At the rev-vdW-DF2 level, the band of the torsion of CH3 bonded to N (mixed with the antisymmetric Hf-N stretch of N bonded to two C and Hf; rock of CH3 bonded to N; one mode per cell) at the reacting site before the step O-H* + O-Hf(C5H5)(NMe2)2* → (O)2Hf(C5H5)(NMe2)* + HNMe2 (earlier: HfCp(NMe2)3 binds at O-H and loses NMe2 as HNMe2) on amorphous SiO2 with 4.1 OH/nm² (1.5 nm² surface cell) (remark: such values missed their lab check in r2SCAN+rVV10; one small patch, and a learned potential made the glass) shows a harmonic frequency of 327 cm^-1. At the PBEsol level, the band of the bend of SiH bonded to three Si (4 modes per cell) beside the reacting site before the step SiHCl3(g) → SiHCl2* + Cl* (at two neighbouring top atoms (bare Si and bare Si)) on Si(111) with adsorbed H covering the rest of the surface (1.2 nm² surface cell) shows an intensity-weighted mean harmonic frequency of 590 cm^-1.